DFT results

Q: What does PBEsol+D3(BJ)+U give for chalcopyrite CdSnAs2 in I-42d?
A: The atomic volume is 27.2 Å3/atom.

Task: estimate the DFT (PBEsol) result for Zr4Rh4Sb3As in P-43m.
Answer: heat of formation -1.01 eV per atom

Task: estimate the MACE-MPA-0+D3(BJ) (machine-learned potential) result for the (11-20) face of yttrium silver selenide YAgSe2 in P-3m1 (t_film = 4.0 Å).
Answer: surface energy 0.68 J/m2

Q: What does HSE06 hybrid DFT give for the (001) face of Au2Cu3Al2 intermetallic in C2/m (t_film = 12.6 Å)?
A: The work function Φ is 4.26 eV.

Experiment gives As2S5 (amorphous) an optical gap of 2.2 eV (optical absorption edge).
Q: What does TASK give for As2S5 in C2/c?
A: The theoretical largest gap near E_F is 1.830 eV and the theoretical highest occupied to lowest unoccupied eigenvalue gap is 1.830 eV.

Q: What does HSE06 hybrid DFT give for a substitutional chlorine impurity at the oxygen site (site 1 of 2) in zirconium oxide Zr4O in R-3 (site fraction 1/6)?
A: The substitution energy is 4.53 eV.

Q: What does HSE06 hybrid DFT give for the (110) face of RuCoGa2 intermetallic in Fm-3m (t_film = 10.3 Å)?
A: The theoretical E_gap is 0.00 eV.

Q: What does PBEsol+DMFT give for the (110) surface of TaNbCrFe in P4mm (6.5 Å film)?
A: The theoretical E_gap is 0.00 eV.

Task: estimate the HSE06 hybrid DFT result for a substitutional selenium impurity at the nitrogen site in calcium beryllium nitride CaBe2N2 in I4/mcm (site fraction 1/16).
Answer: theoretical largest gap near E_F 3.392 eV and theoretical highest occupied to lowest unoccupied eigenvalue gap 0.000 eV

Q: What does DFT (PBEsol) give for HfNiZn11 intermetallic in P-1?
A: The DOS near E_F (about ±0.4 eV) is 0.317 states/eV per atom.

Task: estimate the DFT (PBEsol) result for C8HfMo2TaZr4 in C2/m.
Answer: atomic volume 11.7 Å3/atom

Task: estimate the v2-sregTM result for a substitutional nickel impurity at the iridium site (next to 6 Al, 2 Ir and 3 Ta) in TaIrAl intermetallic in P-62m (site fraction 1/9).
Answer: DOS near E_F (about ±0.4 eV) 0.481 states/eV per atom

Task: estimate the r2SCAN meta-GGA result for K substituting for Ba in BaCuAs in P213 (1 in 16).
Answer: cell length a 6.696 angstrom, avg. dopant–NN distance (20 neighbors) 3.751 angstrom and relative change in volume per atom -0.249 %

Q: What does HSE06 hybrid DFT give for a neutral ruthenium vacancy defect in Y3Ru2Al9 intermetallic in Immm (28-atom supercell)?
A: The DOS near E_F (about ±0.4 eV) is 0.326 states/eV per atom.

Task: estimate the DFT (PBEsol) result for Cu substituting for Ag in phi-AgIn2 in I4/mcm (1 in 8).
Answer: substitution energy 0.18 eV

Task: estimate the r2SCAN+SOC result for the (001) face of Cu3Ti-type Cu3Sn (t_film = 4.8 Å).
Answer: surface energy 0.81 J/m2

Task: estimate the DFT (PBEsol) result for the (001) face of GeSi5 in P2/c (film thickness: 12.3 Å, termination: H) (remark: doubtful: the cells may differ in a second way, such as a distortion that only some of them made, so their differences needn't come from the stated change).
Answer: ionization potential 4.98 eV

Q: What does DFT (PBEsol) give for a neutral manganese vacancy defect (next to 11 Mn and 1 Si) in manganese silicide Mn8Si in I4/mmm (in the manganese-rich limit, using a cell of 27 atoms) (remark: doubtful)?
A: The defect formation energy is 2.40 eV.

Q: What does r2SCAN+rVV10 give for SrCoRuGe2 in I-4m2?
A: The heat of formation is -0.45 eV per atom.

Q: What does GFN1-xTB (tight binding) give for CGe4SiSn4 in P1?
A: The atomic volume is 23.2 Å3/atom.

Q: What does r2SCAN meta-GGA give for a substitutional cobalt impurity at the aluminum site in AlPS3Se in P1 (site fraction 1/6)?
A: The total magnetization of the cell is 4 μB and the maximum local spin moment is 2.461 μB.

Task: estimate the HSE06 hybrid DFT result for a substitutional chromium impurity at the gold site in L12 Au3Cu (dopant: Cr, 4.17%).
Answer: DOS near E_F (about ±0.4 eV) 0.235 states/eV per atom, spin polarization near the Fermi level -3.52 %, total magnetization of the cell 4.217 μB and maximum local spin moment 4.043 μB

Task: estimate the PET-OMAD-S (machine-learned potential) result for the (101) face of nickel thallium selenide Ni2TlSe2 in I4/mmm (t_film = 7.3 Å).
Answer: surface energy 0.42 J/m2

Q: What does DFT (PBEsol) give for AsAuTe in C2/m?
A: The atomic volume is 23.7 Å3/atom.